Simulation summary

Calculations on Ni2AuSe3 (P-3m1, No. 164) with r2SCAN meta-GGA yield an energy width ΔE of the hyperbolic window of 0.00 eV and a ⟨ε2^inter⟩ (800–2500 nm) of 30. With r²SCAN + SOC, we obtain for Ag2Ge3Te4 (C2/m) a spin splitting of the valence band of 0.00 meV, a spin-splitting parameter α of the valence band of 0.00 eV Å, a spin splitting of the conduction band of 0.00 meV and a spin-splitting coefficient α for conduction electrons of 0.00 eV Å. With r2SCAN meta-GGA, we obtain for ScCo2RhB (P4/mmm) an ε′(633 nm) of 0.00 and a dielectric loss factor ε″ at 633 nm wavelength of 26. Calculations on Ba2H3F (Pmc21) with r²SCAN shifted to the HSE06 gap yield a long-wavelength index of refraction of 1.84, an optical permittivity ε_opt of 3.39, a n at 589 nm of 1.89, a Δn(λ → ∞) of 0.032, a birefringence at 589 nm of 0.038 and an Abbe number of 24.